lead(II) zirconate(0 1 0) in Pbam, no. 55, top layer 2 O, then O by DFT (r2SCAN) -> specific surface energy 1.13 J m⁻²
As2Se2S in C2/m, no. 12, N-for-S substitution (NS), optimal growth conditions for forming the defect by r²SCAN+rVV10 with HSE06 band edges -> formation energy E_f of the defect with charge 0 for a Fermi level at the top of the valence band 2.74 eV, formation energy E_f of the defect with charge -1 for a Fermi level at the top of the valence band 2.74 eV